Simulation summary

| compound | space group | case | method | remark | result | expt. |
|---|---|---|---|---|---|---|
| Lu2Co2Al | Immm | - | SevenNet-l3i5 (machine-learned potential) | without LO-TO splitting | top zone-centre optical mode 322 1/cm | - |
| ScSnTe | P4/nmm | - | DFT-LDA | - | lowest Γ-point phonon frequency excluding acoustic modes (imaginary reported as negative) 38.19 1/cm | - |
| RuCuGa<sub>2</sub> | Fm-3m | - | DFT (PBEsol) | - | DOS near E<sub>F</sub> (about ±0.2 eV) 0.475 states/eV per atom; avg. Fermi velocity v<sub>F</sub> 6.319 10⁵ m/s; isotropic shear modulus μ (Hill approximation) 25.50 GPa; Hill-averaged Young's modulus 72.97 GPa; elastic constant C<sub>11</sub> 178.3 GPa; elastic constant C<sub>12</sub> 175.1 GPa | - |
| Ag<sub>2</sub>InBS<sub>4</sub> | I-4 | biaxially strained by +1% in the (001) plane | QSGW | - | calculated E<sub>g</sub>^dir 2.879 eV | - |
| CsIF<sub>2</sub> | P6<sub>3</sub>/mmc | - | PBEsol+D3(BJ) | - | formation energy -2.18 eV atom⁻¹ | - |
| Nb<sub>6</sub>AlSn | Pm-3 | - | HSEsol | - | V/N 17.4 Å³ per atom | - |
| SrCu<sub>2</sub>GeS<sub>3</sub>Se | P1 | - | PET-OMat-S+D3(BJ) (machine-learned potential) | - | formation energy -0.80 eV atom⁻¹ | - |
| LaScPt<sub>2</sub>Ge<sub>2</sub> | P-3m1 | - | DFT (PBEsol) | - | bulk modulus B 124 GPa | - |
| CsK<sub>4</sub>ClI<sub>4</sub> | Immm | - | DFT (PBEsol) | - | average electron effective mass 0.35 mₑ | - |
| MgCd<sub>2</sub>HgSe<sub>4</sub> | P3m1 | using the MgCd<sub>2</sub>HgS<sub>4</sub> cell parameters | r2SCAN-L | - | calculated E<sub>g</sub>^dir 0.840 eV | - |
| Re<sub>2</sub>MoS<sub>5</sub>Se | Cm | - | HSE06+D3(BJ) | - | formation energy -0.66 eV atom⁻¹ | - |
| FePt<sub>2</sub>Ni | P4/mmm | biaxially strained by +1% in the (001) plane | r2SCAN+SOC | - | DOS near E<sub>F</sub> (about ±0.2 eV) 0.612 states/eV per atom; largest local spin magnetic moment μ<sub>spin</sub> 3.441 μ_B; max. abs. orbital moment on a single atom 0.074 μ_B | - |
| MnPtO<sub>4</sub> | I4<sub>1</sub>md | - | DFT (PBEsol) | without LO-TO splitting | top zone-centre optical mode 773 1/cm | - |
| Nb5Cu | Cmmm | - | HSE06 hybrid DFT | without LO-TO splitting | top zone-centre optical mode 240 1/cm | - |
| hexagonal InGaO<sub>3</sub> | P6<sub>3</sub>/mmc | uniaxial [11-20] strain of -2.25%, laterally clamped | HSE06 hybrid DFT | - | calculated E<sub>g</sub>^dir 3.724 eV | unstrained InGaO3 (β-Ga2O3 type, C2/m): band gap = 3.3 eV (approximate) |
| TiAu4 | I4/m | -1.5% uniaxial strain along [100] | DFT (PBEsol) | - | lowest Γ-point phonon frequency excluding acoustic modes (imaginary reported as negative) 73.93 1/cm | - |